Calculated properties

* silicon (Si), silicon–boron defect pair (Si_i–B_Si), charge 0, spin 1/2, about Cs symmetry, nucleus: Si with 4 Si at 2.33 to 2.36 Å, 3.25 Å from the atom with the most spin: r2SCAN on HSE06 geometries (remark: this charge is never the stable one; the isotropic part lacks core polarization) isotropic HFCC of ²⁹Si -84.7 MHz, ²⁹Si anisotropic hyperfine parameter b (with A∥ = a + 2b) -17.0 MHz
* beta-silicon nitride, carbon–carbon defect pair (C_N–C_N), charge -1, spin 1/2, on the N site with 3 Si at a mean 1.73 Å and the N site with 3 Si at a mean 1.73 Å, about C3h symmetry, nucleus: Si with 4 N at 1.73 Å, 3.88 Å from the atom with the most spin, mean of 3 alike: PBEsol on HSE06 geometries (remark: this charge is never the stable one; the isotropic part lacks core polarization) isotropic HFCC of ²⁹Si 0.70 MHz, ²⁹Si anisotropic hyperfine parameter b (with A∥ = a + 2b) 0.17 MHz
* 4H-silicon carbide in P6_3mc, hexagonal, oxygen–boron defect pair (O_C–B_C), 4H polytype, charge 0, spin 1/2, on the hexagonal site of C and the quasi-cubic site of C, about Cs symmetry, nucleus: Si with 4 C at 1.88 to 1.89 Å, 2.91 Å from the atom with the most spin: DD-PBE0 on HSE06 geometries (remark: the isotropic part lacks core polarization) isotropic HFCC of ²⁹Si -20.8 MHz, ²⁹Si anisotropic hyperfine parameter b (with A∥ = a + 2b) -2.12 MHz
* α-quartz silicon dioxide, oxygen–arsenic defect pair (O_i–As_Si), charge 0, spin 1/2, about C1 symmetry, nucleus: Si with 4 O at 1.61 to 1.62 Å, 2.98 Å from the atom with the most spin: PBEsol on HSE06 geometries (remark: the isotropic part lacks core polarization) isotropic HFCC of ²⁹Si 6.63 MHz, ²⁹Si anisotropic hyperfine parameter b (with A∥ = a + 2b) -0.65 MHz